Calculated properties

| Compound | Symmetry | System | Theory | Remark | Result |
|---|---|---|---|---|---|
| Fe5Ni4 | I4/mmm | (110) slab | DFT (r2SCAN) | - | surface energy γ 2.43 J/m^2 |
| TmBiO3 | Ibca | - | DFT (r2SCAN) | - | bulk modulus 129 GPa |
| cation-ordered rock-salt lithium orthoniobate | - | - | hybrid DFT (HSE06) | - | formation energy -2.50 eV/atom |
| Co2VSe3 | P21/m | - | r2SCAN+rVV10 | - | magnetic moment per atom 0.00 μ_B/atom |
| V5Se8 | C2/m | - | r2SCAN+rVV10 | - | formation energy -0.99 eV/atom |
| NiO(OH) | Cm | - | r2SCAN+U+rVV10 | - | highest magnetic moment on any atom 1.00 μB; magnetic polarization J 0.36 T; energy change from FM to the most stable non-FM ordering 3 meV per magnetic atom |
| K3U2O7 | I4/mmm | - | hybrid DFT (HSE06) | - | theoretical band gap 2.02 eV |
| Ni47PtCu16 | I4/mmm | - | DFT (r2SCAN) | - | density 9.55 g/cm^3; energy relative to competing phases 61 meV atom⁻¹; cohesive energy of the solid 4.43 eV/atom; density of states at the Fermi level 0.82 per eV per atom |
| alpha-ThSi2-type LaSi2 | I41/amd | (110) surface | DFT (r2SCAN) | - | workfunction 3.55 eV |
| ScTiO3 | R-3 | - | r2SCAN+U | - | formation energy -3.51 eV/atom |
| tellurium disulfide | R-3m | Ag in an interstitial position (Ag_i) | a hydrogen-like model (on r2SCAN+rVV10's band mass) | a hydrogen-like estimate | EC − ED 0.00 eV |
| tetracalcium trialuminate | I-43m | (321) slab | DFT (r2SCAN) | may be polar | surface energy γ 1.51 J/m^2 |
| Sr3Cu4Zn4 | Immm | - | r2SCAN+rVV10 | - | formation energy -0.12 eV/atom |
| Zr3Tc2Tl | P4/mmm | - | DFT (r2SCAN) | - | magnetic moment per atom 0.00 μ_B/atom |
| Ce2Co15Ga2 | R-3m | - | DFT (r2SCAN) | - | highest magnetic moment on any atom 1.84 μB; magnetic polarization J 1.04 T; absolute value of the spin polarization at EF 55 % |
| Ti2SiN | P63/mmc | (10-12) slab | DFT (r2SCAN) | - | surface energy γ 2.14 J/m^2 |